Simulation summary

DFT-r2SCAN predicts that double perovskite NbAlSr2O6 has a D_calc of 5.50 g/cm^3, a signed distance to the hull of all other phases (positive above) of -49 meV/atom and a cohesion energy of 6.36 eV atom⁻¹. DFT-r2SCAN gives LiAlW2O8 (P2) a D_calc of 5.48 g/cm^3, a signed distance to the hull of all other phases (positive above) of 62 meV/atom and a cohesion energy of 6.16 eV atom⁻¹. DFT-HSE06 predicts that TlKO2 (R-3m, rhombohedral) has a computed E_g^dir of 2.20 eV. r²SCAN+rVV10 gives Bi5Y3Se12 (R3m, rhombohedral) a formation energy per atom of -1.07 eV atom⁻¹. DFT-r2SCAN gives MnSeI (Pmmn) a D_calc of 4.84 g/cm^3, a signed distance to the hull of all other phases (positive above) of 65 meV/atom, a cohesion energy of 3.02 eV atom⁻¹ and an electronic density of states at the Fermi level N(E_F) of 0.68 per eV per atom. DFT-r2SCAN gives Ta4CoIr (I422) an average volume per atom of 16.4 Å³ per atom. When (Na2O)0.25(B2O3)0.75 (alloy, amorphous) is measured, the density is 2.266 g/cm³ (annealed glass, batch composition, Archimedes in kerosene). r²SCAN+rVV10 gives NaB3O5 (Pccn, orthorhombic) (NSP calculation) a D_calc of 2.63 g/cm^3 and a cohesion energy of 6.36 eV atom⁻¹. DFT-PBE predicts that In3TaS4 (I-43m) has a magnetization M of 0.00 μB per atom. DFT-r2SCAN predicts that Sn2IrRhTa2 (I-42d, tetragonal) has a D_calc of 12.61 g/cm^3, a signed distance to the hull of all other phases (positive above) of -1 meV/atom and a cohesion energy of 6.41 eV atom⁻¹. DFT-HSE06 predicts that NbTl3Te4 (I-42m, tetragonal) has a computed E_gap of 0.00 eV. r²SCAN+rVV10 gives MnCrTeSeI (Pnma) a magnetization M of 1.60 μB per atom. DFT-r2SCAN gives ScAgS2 (R3m, rhombohedral) (NSP calculation) a formation energy per atom of -1.41 eV atom⁻¹. r²SCAN+U predicts that ThMnI6 (R-3, rhombohedral) has a magnetization M of 0.00 μB per atom. DFT-r2SCAN gives ZnS2C2N2 (I-4, tetragonal) a computed E_gap of 4.46 eV. DFT-r2SCAN predicts that NiCs2O3 (Cmcm, orthorhombic) has a magnetization M of 0.00 μB per atom. DFT-r2SCAN predicts that Nb8Zr4N3 (P4/mmm, tetragonal) has a formation energy per atom of -0.74 eV atom⁻¹. DFT-r2SCAN gives Os3Ca2Li (R-3m, rhombohedral) a formation energy per atom of 0.02 eV atom⁻¹. When TaN (P6/mmm) is measured, the density is 14.34 g/cm³ (B35 type). When TaN (hexagonal, P-62m) is measured, the cohesive energy is 7.8 eV per atom (atomization enthalpy at 298 K, thermochemical cycle). DFT-PBE gives TaN (P6/mmm, hexagonal) a D_calc of 13.86 g/cm^3, a cohesion energy of 7.42 eV atom⁻¹ and an electronic density of states at the Fermi level N(E_F) of 0.13 per eV per atom. DFT-r2SCAN predicts that Cu4Pt2Mg6Ba3 (I4/mmm, tetragonal) has a D_calc of 5.73 g/cm^3, a cohesion energy of 3.18 eV atom⁻¹ and an electronic density of states at the Fermi level N(E_F) of 0.48 per eV per atom. r²SCAN+rVV10 predicts that SrLaTcN4 (P21/c) has a D_calc of 5.76 g/cm^3, a signed distance to the hull of all other phases (positive above) of -149 meV/atom and a cohesion energy of 5.69 eV atom⁻¹. r²SCAN+U gives Mg3MnO4 (I4/mmm) a largest atom-resolved magnetic moment of 4.16 μ_B, a magnetization of 0.00 T and a magnetic energy difference ΔE = E_other − E_FM (lowest-energy other order) of -48 meV per magnetic atom. r²SCAN+rVV10 gives Gd2NBr2 (R-3m, rhombohedral) a magnetization M of 2.97 μB per atom. r²SCAN+U predicts that UCe2O6 (Immm, orthorhombic) has a formation energy per atom of -3.76 eV atom⁻¹. DFT-r2SCAN gives U3Pd2Ga9 (Immm) a formation energy per atom of -0.46 eV atom⁻¹.